compound, system, method, remark, "core-level C 1s binding-energy shift (relative to C bonded to 2 H, C and Ru in gaseous Ru(EtCp)(dmpd)) [eV]"
"dried a-SiO₂ with strained, exposed Si atoms and 1.4 free OH groups per nm²", "C atom (bonded to 2 H, C and Ru, and to Si of the surface) of intact adsorbed (2,4-dimethylpentadienyl)(ethylcyclopentadienyl)ruthenium, adsorbed at an areal density of 0.69/nm²", HSE06 ΔSCF on r2SCAN+rVV10 geometries, "not checked against measurements; one small patch, and a learned potential made the glass; the surface is metastable, as it has a lower form", 1.92